DFT results

- fluorinated MgO(111), with 13.1 F per nm², reaction Mg* + F* + SiCl4(g) → MgCl* + SiFCl3(g) at a top Mg atom (originally bonded to 3 O and 3 F), in-plane supercell area: 1.22 nm2: RPBE//r2SCAN+rVV10 (remark: not checked against measurements) reaction energy for uptake of the ligand 0.45 eV
- clean surface of amorphous Al<sub>2</sub>O<sub>3</sub>, reaction AlCl3(py)* + pyridine(g) → AlCl3(py)2* (py = pyridine) at a top Al atom (originally bonded to 3 O), in-plane supercell area: 1.11 nm2: rev-vdW-DF2//r2SCAN+rVV10 (remark: not checked against measurements; a state may be metastable; crowded by its periodic images; one patch of a glass that a learned potential made) reaction energy for uptake of the ligand -0.52 eV
- glassy ZrF<sub>4</sub>, reaction Zr(hfac)2* + F* + Hhfac(g) → Zr(hfac)3* + HF(g) at a top Zr atom (originally bonded to 6 F), in-plane supercell area: 1.39 nm2: HSE06-D3(BJ)//r2SCAN+rVV10 (remark: not checked against measurements; a state may be metastable; crowded by its periodic images; one site of one small amorphous model) reaction energy for uptake of the ligand 1.01 eV
- HfF<sub>4</sub>(100) plus one HfF<sub>4</sub> unit, reaction HfI2* + F* + HI(g) → HfI3* + HF(g) at the added Hf atom (originally bonded to 6 F), in-plane supercell area: 1.52 nm2: RPBE//r2SCAN+rVV10 (remark: not checked against measurements) reaction energy for uptake of the ligand 0.60 eV
- clean monoclinic ZrO<sub>2</sub>(-111) surface, reaction Zr(SCH3)3* + CH3SH(g) → Zr(SCH3)4* + H* (on O) at a top Zr atom (originally bonded to 6 O), in-plane supercell area: 1.33 nm2: HSE06-D3(BJ)//r2SCAN+rVV10 (remark: not checked against measurements; a state may be metastable) reaction energy for uptake of the ligand -0.79 eV
- chlorinated m-HfO<sub>2</sub>(-111), Cl areal density 9.2 × 10¹⁴ cm⁻², reaction Hf* + Cl* + NH3(g) → Hf(NH2)* + HCl(g) at a top Hf atom (originally bonded to 4 O and 3 Cl), in-plane supercell area: 1.31 nm2: RPBE//r2SCAN+rVV10 (remark: not checked against measurements; a state may be metastable; includes the strain of a crowded layer; may include a rearrangement of the surface) reaction energy for uptake of the ligand -1.54 eV
- α-AlF<sub>3</sub>(01-12), six-coordinated site, reaction Al(acac)* + F* + Hacac(g) → Al(acac)2* + HF(g) at a top Al atom (originally bonded to 6 F), in-plane supercell area: 1.92 nm2: HSE06-D3(BJ)//r2SCAN+rVV10 (remark: not checked against measurements; a state may be metastable) reaction energy for uptake of the ligand 0.11 eV
- GaF<sub>3</sub>(01-12) (6-fold coordinated site), reaction Ga(hfac)2* + F* + Hhfac(g) → Ga(hfac)3* + HF(g) at a top Ga atom (originally bonded to 6 F), in-plane supercell area: 2.01 nm2: ωB97M-V//r2SCAN+rVV10 (remark: not checked against measurements; a state may be metastable) reaction energy for uptake of the ligand 1.21 eV